* vacuum-separated ZrO$_{2}$ ($\bar{1}$11) slab containing 6 cation layers and constructed from the monoclinic structure (space group P21/c), 2×1 cell with bare faces: 2 Al substituted for Zr, 1 V_O, 89 Å² cell, dopant layer = 2nd cation layer from the surface: one-shot HSE06 on r2SCAN+rVV10 orbitals and geometries (remark: the same calculation in r2SCAN+rVV10 missed its lab check) Al segregation energy ΔE$_{seg}$ (mid-film reference, negative when energetically preferred) -0.195 eV per Al
* a free-standing (0001) film of 7 cation layers cut from wurtzite (P63mc) GaN, 2×2 cell, with 3 × (OH⁻ added on the positive face and H⁺ added on the negative face), doped with 1 Al for Ga per 35 Å² cell, dopants in the outermost cation layer at the polarization's negative face: r2SCAN+rVV10 (remark: this method missed its lab check) Al segregation energy ΔE$_{seg}$ (mid-film reference, negative when energetically preferred) -0.023 eV per Al
* unsupported 6-cation-layer (100) slab cleaved from ferroelectric o-HfO$_{2}$ (Pca21), polar axis along c, 1×2 cell, no passivation, 1 Hf replaced by Al and 1 O replaced by F per 51 Å² cell, dopants in the second cation layer from the surface: LDA on r2SCAN+rVV10 geometries (remark: the same calculation in r2SCAN+rVV10 missed its lab check; includes a lasting rearrangement of the host; the doped film is only metastable with the dopants in the middle; includes a rearrangement of a face with the dopants in the middle) Al segregation energy ΔE$_{seg}$ (mid-film reference, negative when energetically preferred) -0.597 eV per Al